{"formula": "cubic Zr6PtZn", "sg": "Pm-3", "xc": "r²SCAN", "remark": "doubtful", "electron-phonon coupling constant λ": 1.366, "electrons' mean free path at 300 K [nm]": 1.328}
{"formula": "SrAgSn", "sg": "Imm2", "xc": "r²SCAN", "electron-phonon coupling constant λ": 0.349, "electrons' mean free path at 300 K [nm]": 12.99}
{"formula": "cubic Ir2ZnAl", "sg": "Fm-3m", "xc": "GGA-PBEsol", "electron-phonon coupling constant λ": 0.121, "electrons' mean free path at 300 K [nm]": 38.58}
{"formula": "Ta2NbRe", "sg": "Fm-3m", "xc": "GGA-PBEsol", "electron-phonon coupling constant λ": 0.378, "electrons' mean free path at 300 K [nm]": 10.58}
{"formula": "NbWGe2Si2", "sg": "Cmmm", "xc": "r²SCAN", "electron-phonon coupling constant λ": 0.236, "electrons' mean free path at 300 K [nm]": 13.13}
{"formula": "orthorhombic NbWB2", "sg": "Amm2", "xc": "GGA-PBEsol", "electron-phonon coupling constant λ": 0.530, "electrons' mean free path at 300 K [nm]": 7.776}
{"formula": "Nb2PtSi2", "sg": "Immm", "case": "on the lattice of Nb2NiSi2", "xc": "GGA-PBEsol", "electron-phonon coupling constant λ": 0.231, "electrons' mean free path at 300 K [nm]": 10.68}
{"formula": "orthorhombic TaVGe", "sg": "Fmmm", "case": "in the unit cell of TaNbGe", "xc": "r²SCAN", "electron-phonon coupling constant λ": 0.647, "electrons' mean free path at 300 K [nm]": 2.272}
{"formula": "HfPdAgAl", "sg": "F-43m", "case": "on the lattice of HfPdAgIn", "xc": "r²SCAN", "electron-phonon coupling constant λ": 0.707, "electrons' mean free path at 300 K [nm]": 3.577}
{"formula": "alpha-Zr", "sg": "P63/mmc", "case": "strained +3% in shear between [11-20] and [0001]", "experiment": "unstrained Zr (P63/mmc): electron–phonon coupling constant = 0.41 (empirical value)", "xc": "r²SCAN", "electron-phonon coupling constant λ": 0.571, "electrons' mean free path at 300 K [nm]": 3.623}
{"formula": "orthorhombic Ta2MoAsP2", "sg": "Amm2", "xc": "r²SCAN", "electron-phonon coupling constant λ": 0.271, "electrons' mean free path at 300 K [nm]": 7.245}
{"formula": "TiW3", "sg": "Immm", "xc": "r²SCAN", "electron-phonon coupling constant λ": 0.345, "electrons' mean free path at 300 K [nm]": 9.511}
{"formula": "cubic SrLaZnIn", "sg": "F-43m", "xc": "r²SCAN", "electron-phonon coupling constant λ": 0.425, "electrons' mean free path at 300 K [nm]": 7.095}
{"formula": "cubic NbNiGe", "sg": "F-43m", "xc": "GGA-PBEsol", "remark": "doubtful: two programs disagree under PBEsol", "electron-phonon coupling constant λ": 1.215}
{"formula": "HfTi3C4", "sg": "Cmmm", "case": "on the lattice of NbTi3C4", "xc": "r²SCAN", "electron-phonon coupling constant λ": 0.196, "electrons' mean free path at 300 K [nm]": 23.60}
{"formula": "monoclinic Sc2CuAl3", "sg": "Cm", "xc": "r²SCAN", "electron-phonon coupling constant λ": 0.516, "electrons' mean free path at 300 K [nm]": 4.461}
{"formula": "LaYAuGe", "sg": "Amm2", "case": "on the lattice of LaYRhGe", "xc": "GGA-PBEsol", "electron-phonon coupling constant λ": 0.651, "electrons' mean free path at 300 K [nm]": 2.612}
{"formula": "rhombohedral Ga2NP", "sg": "R3m", "case": "ε = +2% along [1-100], all other strain components zero", "xc": "GGA-PBEsol", "remark": "doubtful", "electron-phonon coupling constant λ": 0.149, "electrons' mean free path at 300 K [nm]": 25.26}
{"formula": "cubic Y2ZnAl", "sg": "Fm-3m", "xc": "GGA-PBEsol", "electron-phonon coupling constant λ": 0.259, "electrons' mean free path at 300 K [nm]": 6.380}
{"formula": "Hf4CN3", "sg": "Cmmm", "case": "on the lattice of Ti4CN3", "xc": "GGA-PBEsol", "electron-phonon coupling constant λ": 0.406, "electrons' mean free path at 300 K [nm]": 13.78}
{"formula": "cubic YAuAgMg", "sg": "F-43m", "xc": "GGA-PBEsol", "remark": "doubtful: two programs disagree under PBEsol", "electron-phonon coupling constant λ": 0.573}
{"formula": "cubic HfZnNiAl", "sg": "F-43m", "xc": "GGA-PBEsol", "remark": "doubtful: two programs disagree under PBEsol", "electron-phonon coupling constant λ": 0.498}
{"formula": "orthorhombic Nb2H", "sg": "C222", "xc": "r²SCAN", "electron-phonon coupling constant λ": 0.539, "electrons' mean free path at 300 K [nm]": 7.346}
{"formula": "cubic YRu", "sg": "Pm-3m", "xc": "GGA-PBEsol", "electron-phonon coupling constant λ": 0.278, "electrons' mean free path at 300 K [nm]": 13.02}
{"formula": "orthorhombic ZrSi2", "sg": "Cmmm", "xc": "GGA-PBEsol", "electron-phonon coupling constant λ": 0.311, "electrons' mean free path at 300 K [nm]": 10.76}
{"formula": "orthorhombic Nb3B4", "sg": "Immm", "xc": "r²SCAN", "electron-phonon coupling constant λ": 0.347, "electrons' mean free path at 300 K [nm]": 11.39}
{"formula": "orthorhombic Ti2MoAl3", "sg": "Cmmm", "xc": "r²SCAN", "electron-phonon coupling constant λ": 0.428, "electrons' mean free path at 300 K [nm]": 5.661}
{"formula": "orthorhombic TiNi", "sg": "Pnma", "case": "in the unit cell of TiIr", "xc": "GGA-PBEsol", "remark": "doubtful", "electron-phonon coupling constant λ": 0.393, "electrons' mean free path at 300 K [nm]": 2.307}
{"formula": "cubic CaCdAl4", "sg": "F-43m", "xc": "r²SCAN", "remark": "doubtful: two programs disagree under PBEsol", "electron-phonon coupling constant λ": 0.870}
{"formula": "cubic ordered Ta0.5Nb0.5Co3", "sg": "Fm-3m", "case": "+3% equibiaxial strain in (110)", "xc": "r²SCAN", "electron-phonon coupling constant λ": 0.195, "electrons' mean free path at 300 K [nm]": 11.03}
{"formula": "orthorhombic VMoSi2", "sg": "Pmm2", "case": "in the unit cell of TiMoSi2", "xc": "r²SCAN", "electron-phonon coupling constant λ": 0.619, "electrons' mean free path at 300 K [nm]": 3.660}
{"formula": "IrRu7", "sg": "Fm-3m", "xc": "r²SCAN", "electron-phonon coupling constant λ": 0.751, "electrons' mean free path at 300 K [nm]": 5.400}